Computed values

Be2HCl3 in P-31m, #162; r2SCAN+rVV10; net moment: 0.0 μB per atom
RbTa(BO3)2 in R-3c; r2SCAN; net moment: 0.0 μB per atom
CsIF in I4/mmm, #139; HSE06; calculated least direct gap: 2.98 eV
RbCrCl3 in C2/c, #15; r2SCAN+U+rVV10; largest atomic moment: 3.41 μB; magnetisation: 0.00 T; lead of parallel spins over the best other order: -39 meV per magnetic atom